Simulation summary

Q: What does GGA-PBEsol give for In2GaAlS5O (space group Cm) (-2.4% uniaxial strain along [010])?
A: The volume is 18.7 A^3/atom.

Q: What does SevenNet-0 (machine-learned potential) give for Al4P2AsSb (space group #25)?
A: The volume is 23.3 A^3/atom.